DFT results

With DFT (r2SCAN), we obtain for SnCu₄Ba₂Sb₃ (space group P4̄m2) a wavelength at the reflectance minimum of 650 nm and a reflectivity at the dip wavelength of 36 %.
With DFT (r2SCAN), we obtain for MgPt2In4 (space group R-3m) a wavelength at the reflectance minimum of 440 nm and a reflectivity at the dip wavelength of 46 %.
Calculations on Sn₃Pd₂RhSc₂Y (space group Amm2) with DFT (r2SCAN) yield a wavelength at the reflectance minimum of 440 nm and a reflectivity at the dip wavelength of 46 %.
Calculations on AuCu₃Ba₂Sb₄ (space group P4̄m2) with DFT (r2SCAN) yield a wavelength at the reflectance minimum of 730 nm and a reflectivity at the dip wavelength of 34 %.
Calculations on CoFeMn₆ (space group P4/mmm) with DFT (r2SCAN) yield a wavelength at the reflectance minimum of 390 nm and a reflectivity at the dip wavelength of 52 %.
With DFT (r2SCAN), we obtain for CuNi₆Nb (space group P6̄m2) a wavelength at the reflectance minimum of 510 nm and a reflectivity at the dip wavelength of 59 %.
With r2SCAN+rVV10, we obtain for Au₃Ag₂S₃ (space group C2) a wavelength at the reflectance minimum of 700 nm and a reflectivity at the dip wavelength of 22 %.
Calculations on ZrTl₂CsBr₈ (space group P2/m) with r2SCAN+rVV10 yield a wavelength at the reflectance minimum of 680 nm and a reflectivity at the dip wavelength of 10 %.
With DFT (r2SCAN), we obtain for Ga₂Cu₄Sr (space group I4/mcm) a wavelength at the reflectance minimum of 560 nm and a reflectivity at the dip wavelength of 44 %.
Calculations on GaRuNiHf (space group F4̄3m) with DFT (r2SCAN) yield a wavelength at the reflectance minimum of 560 nm and a reflectivity at the dip wavelength of 44 %.
Calculations on SnY₂P (space group R3̄m) with r2SCAN+rVV10 yield a wavelength at the reflectance minimum of 540 nm and a reflectivity at the dip wavelength of 37 %.
With DFT (r2SCAN), we obtain for Sc₅SeS₅ (space group C2/m) a wavelength at the reflectance minimum of 560 nm and a reflectivity at the dip wavelength of 6 %.
Calculations on GaMg₄Si₃ (space group Pmm2) with DFT (r2SCAN) yield a wavelength at the reflectance minimum of 730 nm and a reflectivity at the dip wavelength of 37 %.
Calculations on La3N2 (space group P-3m1) with r2SCAN+rVV10 yield a wavelength at the reflectance minimum of 540 nm and a reflectivity at the dip wavelength of 20 %.
With DFT (r2SCAN), we obtain for Nb₂Ta₂BaO₆ (space group P4/mmm) a wavelength at the reflectance minimum of 420 nm and a reflectivity at the dip wavelength of 32 %.
With DFT (r2SCAN), we obtain for ZrRhIn5 (space group P4/mmm) a wavelength at the reflectance minimum of 480 nm and a reflectivity at the dip wavelength of 51 %.
With DFT (r2SCAN), we obtain for InPt₂Y (space group Amm2) a wavelength at the reflectance minimum of 490 nm and a reflectivity at the dip wavelength of 46 %.
Calculations on ZrMgSc (space group P4/nmm) with DFT (r2SCAN) yield a wavelength at the reflectance minimum of 440 nm and a reflectivity at the dip wavelength of 55 %.
With DFT (r2SCAN), we obtain for Pd₁₂TiY₃ (space group P4/mmm) a wavelength at the reflectance minimum of 580 nm and a reflectivity at the dip wavelength of 49 %.
With DFT (r2SCAN), we obtain for Zn₂Ag₅Mg₂ (space group P6̄m2) a wavelength at the reflectance minimum of 410 nm and a reflectivity at the dip wavelength of 65 %.
With DFT (r2SCAN), we obtain for Al₂Y₄O (space group I4/mmm) a wavelength at the reflectance minimum of 390 nm and a reflectivity at the dip wavelength of 36 %.
With DFT (r2SCAN), we obtain for Co₇Mo₆ (space group R3̄m) a wavelength at the reflectance minimum of 460 nm and a reflectivity at the dip wavelength of 58 %.
Calculations on CuNiSr (space group P6̄m2) with DFT (r2SCAN) yield a wavelength at the reflectance minimum of 610 nm and a reflectivity at the dip wavelength of 47 %.
With r2SCAN+rVV10, we obtain for La2YSb3 (space group Immm) a wavelength at the reflectance minimum of 660 nm and a reflectivity at the dip wavelength of 37 %.
Calculations on Y₆CO₅ (space group C2/m) with DFT (r2SCAN) yield a wavelength at the reflectance minimum of 420 nm and a reflectivity at the dip wavelength of 7 %.
With DFT (r2SCAN), we obtain for Cu₂Ti₃Hf (space group P4mm) a wavelength at the reflectance minimum of 700 nm and a reflectivity at the dip wavelength of 57 %.
Calculations on Al₂Co₉Ta (space group P4/mmm) with DFT (r2SCAN) yield a wavelength at the reflectance minimum of 490 nm and a reflectivity at the dip wavelength of 51 %.
With DFT (r2SCAN), we obtain for SnRuCe (space group C2/m) a wavelength at the reflectance minimum of 420 nm and a reflectivity at the dip wavelength of 43 %.
With DFT (r2SCAN), we obtain for Zn₂PdZr (space group P2₁/m) a wavelength at the reflectance minimum of 650 nm and a reflectivity at the dip wavelength of 53 %.
Calculations on SnCuPdSc (space group F4̄3m) with DFT (r2SCAN) yield a wavelength at the reflectance minimum of 480 nm and a reflectivity at the dip wavelength of 35 %.
Calculations on CuRh₆Ti₅ (space group Immm) with DFT (r2SCAN) yield a wavelength at the reflectance minimum of 570 nm and a reflectivity at the dip wavelength of 50 %.
Calculations on BaPtGe2 (space group Cmcm) with DFT (r2SCAN) yield a wavelength at the reflectance minimum of 390 nm and a reflectivity at the dip wavelength of 38 %.